Simulation summary

Cd replacing Ga (CdGa) (site 3 of 4) in Ga4AlPSb4 [R3m] (1 of 12 replaced) was studied in DFT-LDA, where its N(E) within ~0.4 eV of E_F equals 0.154 states/eV per atom. Within rev-vdW-DF2, yttrium tetraboride [P4/mbm] is found to have a N(E) within ~0.4 eV of E_F of 0.116 states/eV per atom. Ga replacing C (GaC) (site 1 of 3) in Cu2C3S3 [P-1] (1 of 12 replaced) was studied in r2SCAN+SOC, where its N(E) within ~0.4 eV of E_F equals 0.239 states/eV per atom. Within GGA-PBEsol, Ti8Ta4CoNi3 [I4/mmm] is found to have a N(E) within ~0.4 eV of E_F of 1.027 states/eV per atom and an alloy formation enthalpy from the P4/mmm parent compounds Ti2TaNi and Ti2TaCo of -0.820 meV/atom. TiVInC [P6_3mc] was studied in r²SCAN (remark: doubtful: a missing or small moment may come from starting with too little spin, or none), where its N(E) within ~0.4 eV of E_F equals 0.555 states/eV per atom. Within r2SCAN+SOC, the neutral Mo vacancy (VMo) in TiMo2Ge6 [C222] (cell size N_atoms = 36) is found to have a N(E) within ~0.4 eV of E_F of 0.385 states/eV per atom. Within HSE, the neutral Pt vacancy (VPt) (next to 10 Cu and 2 Pt) in Pt3Cu7 [P-1] (cell size N_atoms = 30) is found to have a N(E) within ~0.4 eV of E_F of 0.245 states/eV per atom. Si replacing Ge (SiGe) in GdCuGe [P6_3/mmc] (1 of 8 replaced) was studied in GGA-PBEsol, where its N(E) within ~0.4 eV of E_F equals 0.448 states/eV per atom, its electron spin polarization in an energy window around E_F equals 4.23 %, its total spin moment per cell equals 56.35 μB and its largest local magnetic moment (spin contribution) equals 7.002 μB. Within GGA-PBEsol, Pt replacing Ti (PtTi) in H-phase Ti2AlC (with 25% platinum) is found to have a N(E) within ~0.4 eV of E_F of 0.520 states/eV per atom. Within GGA-PBEsol, ScAl2Si [P4/mmm] is found to have a N(E) within ~0.4 eV of E_F of 0.405 states/eV per atom. Si2CGe [Pmm2] was studied in HISS, where its N(E) within ~0.4 eV of E_F equals 0.033 states/eV per atom. Pt10In5Ga [P2/m] was studied in GAM, where its N(E) within ~0.4 eV of E_F equals 0.356 states/eV per atom and its alloy formation enthalpy from the Pbam parent compounds Pt5Ga3 and Pt5In3 equals 0.721 meV/atom. Neutral antisite Nb on the Rh sublattice (NbRh) in NbRhCoGa [I-4m2] (cell size N_atoms = 32) was studied in N12, where its N(E) within ~0.4 eV of E_F equals 0.664 states/eV per atom. Si substituting for Ge (5-fold site) in CaPdPtGe2 [Cmme] (1 in 12) was studied in r2SCAN+SOC, where its N(E) within ~0.4 eV of E_F equals 0.447 states/eV per atom. Neutral antisite Ti on the W sublattice (TiW) in TiWP2 [P-3m1] (cell size N_atoms = 36) was studied in BEEF-vdW, where its N(E) within ~0.4 eV of E_F equals 0.509 states/eV per atom. Cu3AlS4 [I-42m] was studied in optB88-vdW, where its N(E) within ~0.4 eV of E_F equals 0.598 states/eV per atom. Mo substituting for Ti (site 1 of 5) in Ti5Ga11 [P4mm] (20% Mo) was studied in GGA-PBEsol, where its N(E) within ~0.4 eV of E_F equals 0.493 states/eV per atom, its electron spin polarization in an energy window around E_F equals 6.05 %, its total spin moment per cell equals 0.591 μB and its largest local magnetic moment (spin contribution) equals 0.538 μB. Sn substituting for In (next to 4 Ag and 6 Au) in Au3Ag2In3 [C2/m] (1 in 9) was studied in GGA-PBEsol, where its N(E) within ~0.4 eV of E_F equals 0.292 states/eV per atom. Within GGA-PBEsol, the neutral Rh vacancy (VRh) in RhSbO4 [I4_1md] (cell size N_atoms = 24) is found to have a N(E) within ~0.4 eV of E_F of 0.408 states/eV per atom. Within r2SCAN+D4, the neutral Zn vacancy (VZn) in Ag9Zn2Ga [P4/mmm] (cell size N_atoms = 24) is found to have a N(E) within ~0.4 eV of E_F of 0.282 states/eV per atom. Cl replacing Te (ClTe) in ordered ScTe0.5Se0.5 [P6_3/mmc] (1 of 8 replaced) was studied in HSE, where its N(E) within ~0.4 eV of E_F equals 0.395 states/eV per atom. Within WC, SrPd4In6 [I-42m] is found to have a N(E) within ~0.4 eV of E_F of 0.451 states/eV per atom. W substituting for Ti (13-fold site) in ZrTi3Ru2 [P4/mmm] (1 in 12) was studied in HISS, where its N(E) within ~0.4 eV of E_F equals 0.493 states/eV per atom. Within r2SCAN+SOC, a neutral C interstitial in SrPt6Ga4 [P-6m2] (33-atom cell) is found to have a N(E) within ~0.4 eV of E_F of 0.359 states/eV per atom.